First-principles data

crystal	space group	method	result
Ca$_{8}$Mn$_{3}$N$_{8}$	C2/m	r2SCAN	average Bader volume of Ca 13.2 Å3; average Bader volume of Mn 19.0 Å3; average Bader volume of N 17.9 Å3
TaNb$_{3}$Se$_{2}$	C2/m	r2SCAN	average Bader volume of Ta 17.4 Å3; average Bader volume of Nb 16.2 Å3; average Bader volume of Se 23.2 Å3
Ca$_{3}$MgRh$_{8}$	R3m	r2SCAN	average Bader volume of Ca 12.4 Å3; average Bader volume of Mg 6.4 Å3; average Bader volume of Rh 20.3 Å3
ScCo$_{2}$Si$_{3}$	C2/m	r2SCAN	average Bader volume of Sc 10.6 Å3; average Bader volume of Co 13.8 Å3; average Bader volume of Si 13.6 Å3
C$_{6}$H$_{12}$N$_{6}$O$_{8}$Pt	P2$_{1}$/c	r²SCAN+rVV10	average Bader volume of Pt 19.2 Å3; average Bader volume of C 4.4 Å3; average Bader volume of O 15.2 Å3; average Bader volume of N 15.5 Å3; average Bader volume of H 2.8 Å3
CsBaTa6Cl18	P-31c	r²SCAN+rVV10	average Bader volume of Cs 38.9 Å3; average Bader volume of Ba 27.8 Å3; average Bader volume of Ta 13.6 Å3; average Bader volume of Cl 27.9 Å3
TiPt$_{2}$Zn$_{2}$	C2/m	r2SCAN	average Bader volume of Ti 9.5 Å3; average Bader volume of Pt 19.9 Å3; average Bader volume of Zn 11.9 Å3
Ra$_{2}$CaUO$_{6}$	C2/m	r2SCAN	average Bader volume of Ra 27.1 Å3; average Bader volume of Ca 11.4 Å3; average Bader volume of U 13.8 Å3; average Bader volume of O 15.0 Å3
K$_{2}$NaLiTe$_{2}$	Ibam	r²SCAN+rVV10	average Bader volume of K 24.3 Å3; average Bader volume of Na 10.2 Å3; average Bader volume of Li 4.2 Å3; average Bader volume of Te 64.0 Å3
Ba$_{4}$NiAu	C2/c	r2SCAN	average Bader volume of Ba 37.5 Å3; average Bader volume of Ni 42.1 Å3; average Bader volume of Au 51.4 Å3
RbMn$_{2}$PuBr$_{8}$	P$\bar{3}$	r²SCAN+U	average Bader volume of Rb 34.2 Å3; average Bader volume of Mn 15.2 Å3; average Bader volume of Pu 21.7 Å3; average Bader volume of Br 41.8 Å3
Hf$_{2}$Fe$_{2}$Si$_{2}$C	C2/m	r2SCAN	average Bader volume of Hf 13.1 Å3; average Bader volume of Fe 12.0 Å3; average Bader volume of Si 15.6 Å3; average Bader volume of C 11.2 Å3
Pt$_{3}$CuZn$_{6}$	P2$_{1}$/m	r2SCAN	average Bader volume of Pt 19.1 Å3; average Bader volume of Cu 12.6 Å3; average Bader volume of Zn 11.4 Å3
Ta6NbW5	Immm	r2SCAN	average Bader volume of Ta 15.2 Å3; average Bader volume of Nb 15.7 Å3; average Bader volume of W 19.3 Å3
BaSrPd$_{4}$	F$\bar{4}$3m	r2SCAN	average Bader volume of Ba 23.2 Å3; average Bader volume of Sr 17.7 Å3; average Bader volume of Pd 21.0 Å3
Rb$_{3}$TlCe$_{2}$Se$_{6}$	C2/m	r²SCAN+rVV10	average Bader volume of Rb 29.0 Å3; average Bader volume of Tl 30.8 Å3; average Bader volume of Ce 20.1 Å3; average Bader volume of Se 38.7 Å3
Pd$_{5}$GaSe	P4/mmm	r2SCAN	average Bader volume of Pd 16.4 Å3; average Bader volume of Ga 12.0 Å3; average Bader volume of Se 17.0 Å3
Ni$_{2}$GaGe$_{3}$	C222$_{1}$	r2SCAN	average Bader volume of Ni 12.4 Å3; average Bader volume of Ga 13.8 Å3; average Bader volume of Ge 16.1 Å3
Ba$_{4}$CePu$_{3}$O$_{12}$	Cm	r²SCAN+U	average Bader volume of Ba 24.4 Å3; average Bader volume of Ce 15.3 Å3; average Bader volume of Pu 15.8 Å3; average Bader volume of O 15.1 Å3
Rb$_{2}$YOsO$_{6}$	Fm$\bar{3}$m	r2SCAN	average Bader volume of Rb 20.7 Å3; average Bader volume of Y 12.5 Å3; average Bader volume of Os 9.3 Å3; average Bader volume of O 13.4 Å3
Gd$_{3}$NpO$_{4}$Br$_{4}$	Amm2	r²SCAN+rVV10	average Bader volume of Gd 15.6 Å3; average Bader volume of Np 19.4 Å3; average Bader volume of O 12.0 Å3; average Bader volume of Br 32.2 Å3
K$_{2}$BaS$_{12}$O$_{12}$	P2/c	r2SCAN	average Bader volume of K 21.6 Å3; average Bader volume of Ba 23.2 Å3; average Bader volume of S 20.7 Å3; average Bader volume of O 17.8 Å3
Mn4Pt15Al	P4/mmm	r2SCAN	average Bader volume of Mn 9.6 Å3; average Bader volume of Pt 17.0 Å3; average Bader volume of Al 5.1 Å3
NaCoS$_{2}$	P$\bar{3}$m1	r2SCAN	average Bader volume of Na 8.8 Å3; average Bader volume of Co 9.3 Å3; average Bader volume of S 23.2 Å3